{"compound": "wurtzite AlN", "space_group": "P63mc", "system": "Li on Al's site next to S on N's site, charge 0, spin 1/2, about Cs symmetry, nucleus: Al with 4 N at 1.89 to 1.90 Å, 2.82 Å from the atom with the most spin", "method": "PBEsol on HSE06 geometries", "remark": "the isotropic part lacks core polarization", "²⁷Al Fermi contact coupling A_iso [MHz]": 6.65, "²⁷Al anisotropic hyperfine constant b (A∥ = a + 2b) [MHz]": 0.44}